Y,Ge-codoped polar orthorhombic (Pca2_1) Hf₀.₅Zr₀.₅O₂ with Y on 12.5% and Ge on 6.25% of the cation sites and compensating vacancies on 3.12% of the O sites (unstressed, one Hf₁₃Zr₁₃Y₄Ge₂O₆₂ special quasi-random structure, single-domain, long axis labelled 1, positive 3 along the polarization relative to the fluorite parent phase) was studied in r2SCAN+rVV10 (remark: not checked against measurements), where its elastic stiffness C44 equals 63 GPa, its elastic stiffness C55 equals 66 GPa and its elastic stiffness C66 equals 96 GPa.